Simulation summary

[DFT-r2SCAN] interstitial Ru in amorphous La2Si2O7, charge +2, mean over cells (remark: not checked against measurements; a learned potential made the glass): barrier to migrate 10 Å from its lowest site = 2.81 eV
[r2SCAN+rVV10] wurtzite-structure AlN containing 2.08 at.% lithium and 4.17 at.% titanium relative to total cations, stress-free, one quasi-random Al45Ti2LiN48 cell, single domain (remark: this method missed its lab check): piezoelectric constant d33 = 6.2 pm/V, piezoelectric constant d31 = -2.4 pm/V, piezoelectric constant d15 = -2.5 pm/V, piezoelectric constant d33,f of a clamped film (along c) = 4.67 pm/V
[r2SCAN+rVV10] H-terminated Si(100)-(2×1) (one H per dimer atom), etch step (*O)(*Si)(*SiH)SiH + H2O2(g) → (*Si)(*SiH)SiH(OH) + *OOH (H2O2 breaking the Si-O back bond; O inserted in one of its back bonds), 1.18 nm² cell (remark: its k-points omit Γ, so the gap may be too wide): highest occupied level of the slab (before the step, relative to vacuum) = -5.34 eV, lowest unoccupied level of the slab (before the step, relative to vacuum) = -3.49 eV, highest occupied level of the slab (after the step, with any gaseous product gone, relative to vacuum) = -4.96 eV, lowest unoccupied level of the slab (after the step, with any gaseous product gone, relative to vacuum) = -3.10 eV
[optB88-vdW//rev-vdW-DF2] cyclo[C(CC)CCC(CH)CHCH]* → cyclo[C(C)CCC(CC)CHCH]* + H* on Ru(10-15) (remark: the same calculation in rev-vdW-DF2 missed its lab check): activation barrier from the adsorbed reactant = 0.92 eV
[rev-vdW-DF2] Si-precovered Mo(110) (16.9 Si per nm²) with adsorbed SiCl, 1.12 nm² cell (remark: the surface itself rearranges): net Bader charge on the adsorbate = -0.04 e, work function change on adsorption = 0.18 eV, highest harmonic wavenumber of the adsorbate = 506 cm-1
[DFT-HSE06] near-interface oxygen vacancy in a-Al2O3/a-InGaZnO4, 6.6 Å into the amorphous InGaZnO4 from interface 2, at a site bonded to 2 Ga + 1 In + 1 Zn (remark: one site in one model; includes a wider rearrangement of the stack; not converged with the cell's size; a lower structure may be missing; this method missed its lab check): effective correlation energy U (charge +1) = -0.51 eV
[rev-vdW-DF2] dissociation of adsorbed CHOH into HCO* and H* on Al-terminated Al3Ti(110): O-H distance in the transition state (breaking bond) = 1.20 Å, magnitude of the transition state's imaginary frequency (rigid slab) = 997 cm-1, net Bader charge on the adsorbate in the transition state = -1.75 e, zero-point correction to the forward barrier = -0.15 eV
[TASK] an O vacancy near the interface of amorphous SiO2 on amorphous InGaZnO4, 2.2 Å into the amorphous InGaZnO4 from interface 1, at a site bonded to 1 Ga + 1 In + 1 Zn (remark: one site in one model; a metastable level in HSE06; the same calculation in HSE06 missed its lab check): transition level above valence band of amorphous InGaZnO4 (+1/0) = 1.12 eV
[B2GP-PLYP-D3(BJ)//ωB97X-D3(BJ)] gas-phase dissociative electron attachment e⁻ + TeH(SiMe3) → Te(SiMe3) + H⁻ (remark: not checked against measurements): thermochemical threshold energy at 0 K = 2.14 eV
[r2SCAN+rVV10] clean Pt(111), aniline adsorbed, 1.07 nm² cell (remark: its electronic state is in doubt): shortest distance from the molecule's C to the surface's Pt = 2.14 Å, elongation of the molecule's most stretched C-C bond on adsorption = 7 %, net Bader charge of the adsorbed molecule = 0.30 e
[ωB97X-D3(BJ)] gaseous AlFCl, name: chlorofluoroaluminium: harmonic wavenumber (mode 1 of 3 in ascending order) = 190 cm-1, harmonic wavenumber (mode 2 of 3 in ascending order) = 516 cm-1, harmonic wavenumber (mode 3 of 3 in ascending order) = 836 cm-1
[DFT-r2SCAN] In-Ga-Zn oxide (amorphous, 1:1:2 metal atomic ratio), Zn atom (bonded to 4 O; 3.39 Å from the defect) at interstitial H (charge -1; as H on metal; nearest metals Zn at 1.7 Å, In at 2.1 Å, Zn at 2.3 Å, Ga at 2.6 Å and In at 3.2 Å) (remark: such values missed their lab check; a learned potential made the glass; usually not the lowest form at this charge): quadrupole coupling C_Q of ⁶⁷Zn = -7.8 MHz, field-gradient asymmetry η = 0.63
[HISS] near-interface trivalent silicon (two Si back bonds, one O back bond), SiO2 on Si(001), 1.2 Å into the Si from interface 1, total charge 0, reaction: Si• + HCl → Si-Cl + H (remark: one path at one site in one model; the released atom ends up bonded, not free; an end point may not be fully relaxed; the path dips below its start; not checked against measurements): energy of the initial state relative to the neutral dangling bond alone and HCl in the gas = 0.43 eV
[ωB97M-V//ωB97X-D3(BJ)] GaCl(NSi2H6) + Cl⁻ channel of DEA to gaseous GaCl2(NSi2H6) (remark: not checked against measurements): thermochemical threshold energy at 0 K = 0.68 eV
[RPBE on rescaled r2SCAN geometries] cubic copper (space group Fm-3m, #225), (111) cleavage through a layer of substitutional Al on Cu sites, 4.52 Al per nm² or 1 per 4 primitive cells of the plane, neutral cell, cut between atomic planes 2.06 Å apart (remark: not checked against measurements): change in the rigid work of separation per Al atom (from the pure crystal's) = -0.08 eV, peak traction (in rigid separation, estimated at r2SCAN's peak opening) = 17.1 GPa, relative change in the peak traction (from the pure crystal's, estimated at r2SCAN's peak opening) = -1.6 %
[ωB97M-V//ωB97X-D3(BJ)] the gas-phase ion-pair formation e⁻ + VMe4 → VMe3⁺ (rearranged) + CH3⁻ + e⁻ (remark: not checked against measurements; unsure, as CCSD(T) disagrees): thermochemical threshold energy at 0 K = 8.60 eV
[LAK on r2SCAN geometries] amorphous In-Ga-Zn oxide (In:Ga:Zn = 1:3:6), H atom (of a hydroxyl; nearest O at 0.976 and 2.00 Å; its O has Zn at 1.95 Å (which has 4 O), Zn at 2.00 Å (4 O), Zn at 2.33 Å (5 O)) at interstitial H (charge -1; as a hydroxyl; nearest metals Zn at 2.3 Å, Zn at 2.4 Å, Ga at 2.4 Å, Zn at 2.7 Å and Zn at 2.9 Å) (remark: such values missed their lab check, which had only other elements; a learned potential made the glass; metals trap two of the electrons, and in HSE06 such forms are almost never as stable as charge +1): quadrupole coupling C_Q of ²H = 0.258 MHz, field-gradient asymmetry η = 0.04
[DFT-r2SCAN] In-Ga-Zn oxide (amorphous, 5:1:6 metal atomic ratio), Zn atom (bonded to 4 O; to 5 O without the defect; 2.34 Å from the defect) at an O vacancy (charge 0; the missing O was bonded to 2 In and 2 Zn; nearest metals Zn at 2.1 Å, In at 2.3 Å, Zn at 2.3 Å, In at 2.5 Å and Zn at 2.9 Å) (remark: not checked against measurements; a learned potential made the glass; it may ionize in a larger cell; with the core hole its sign may differ): initial-state Zn 1s binding-energy shift (relative to its element's mean in the defect-free film) = 0.42 eV, initial-state Zn 1s binding-energy shift (relative to the same atom without the defect) = 0.71 eV
[r2SCAN+rVV10] zincblende ZnS(110) surface with one H2S adsorbed per surface Zn atom and 1/3 of the molecules dissociated to SH + H, band of the S-H stretch of SH2 bonded to Zn (the 3rd highest in wavenumber of 6 such; one mode per cell), 1.2 nm² cell (remark: not checked against measurements): infrared intensity (per cell, field normal to the surface) = 27 km/mol
[transition-state theory on r2SCAN+rVV10] hydrogenated amorphous silicon carbonitride (SiCN:H) with 39% H (modelled as Si36N22C28H54), reaction Si-N + HCl → Si-Cl + H-N of one molecule with one Si-N bond, at one 1.77 Å bond picked as typical, with the attacked Si bonded to 1 N and 3 C, and the leaving N to 3 Si at angles of 113° and 119° to the bond (remark: not checked against measurements; the glass is a bond-switching model; the highest of 2 saddles; rough, as the saddle's unstable mode wasn't resolved; no tunnelling or back reaction): log10 of the prefactor in s⁻¹ (including the zero-point term, 25 °C) = 9.9, log10 of the rate constant in s⁻¹ (once the molecule is beside the bond, 400 °C) = -0.8, log10 of the rate per bond in s⁻¹ (in equilibrium with the gas at 1 bar, 400 °C) = -4.1, log10 of the prefactor in s⁻¹ (including the zero-point term, 400 °C) = 10.5, log10 of the rate constant in s⁻¹ (once the molecule is beside the bond, 900 °C) = 4.1, log10 of the rate per bond in s⁻¹ (in equilibrium with the gas at 1 bar, 900 °C) = -0.1
[ωB97M-V//ωB97X-D3(BJ)] formation of the O⁺ fragment ion from gaseous AsOI⁺ by neutral loss of AsI (remark: not checked against measurements): dissociation energy at 0 K = 9.27 eV
[ωB97M-V//ωB97X-D3(BJ)] S(O)H⁺ + O dissociation channel of the isolated, rearranged HSO2⁺ ion (remark: not checked against measurements): dissociation energy at 0 K = 5.93 eV
[B3LYP-D4/C-PCM] fifth transition state in the aqueous cleavage of the Ti-O bond of Ti(OH)3-OTi(OH)3 (a cluster model of TiO2) by HO2⁻ (keeping its O-O bond), 3 further explicit waters, etchant at 1 mol/L, a path on which the metal first binds the new group; at this point: Ti-O breaks: Ti-O distance (bond to the leaving group) = 2.774 Å, magnitude of the imaginary frequency = 96 cm-1
[optB88-vdW//rev-vdW-DF2] the reaction CH3C(CH2)CH2* → CH3C(CH)CH2* + H* on Al/Sc-terminated Al3Sc(111) (remark: not checked against measurements): reaction energy (each species adsorbed separately) = -0.26 eV